the gallium aluminum nitride Ga$_{2}$AlN$_{3}$ (P3m1) (+1.5% uniaxial strain along [0001]) was studied in PBEsol, where its lowest zone-centre optic mode frequency (negative when imaginary) equals 121.2 cm-1, its direction-averaged lattice contribution to the thermal conductivity at 300 K equals 120.4 W/mK, its basal-plane (⊥ c) lattice thermal conductivity at T = 300 K equals 136.6 W/mK, its κ$_{ph}$ ∥ c at 300 K equals 88.11 W/mK and its directionally averaged lattice thermal conductivity at 300 K without isotope scattering equals 132.9 W/mK.
Within rSCAN, TaMo$_{3}$Se$_{7}$Te (P3m1) (at 4.5 GPa) is found to have a DOS near E$_{F}$ (about ±0.4 eV) of 0.215 states/eV per atom.
InAl4P3As2 (R3m) (at 1.5 GPa) was studied in PBEsol, where its lowest zone-centre optic mode frequency (negative when imaginary) equals 45.67 cm-1.
Ag$_{2}$SiSe$_{2}$Te (Cmc2$_{1}$) was studied in PBEsol, where its electron effective mass equals 0.08 mₑ.